Simulation summary

[PBEsol+SOC] antiperovskite La3AlC, -3% isotropic strain within the (001) plane (remark: doubtful: the k-mesh, or the interpolation on it, may be too coarse): D(E) averaged from about 0.2 eV below to about 0.2 eV above E_F = 0.741 states/eV per atom
[TPSS] CaBi2Pb (P4/mmm), +1% uniaxial strain along [100]: D(E) averaged from about 0.2 eV below to about 0.2 eV above E_F = 0.580 states/eV per atom, mean Fermi velocity ⟨v_F⟩ = 6.907 10⁵ m/s, strain energy = 0.088 meV atom⁻¹, uniaxial stress σ (positive in tension) = 0.175 GPa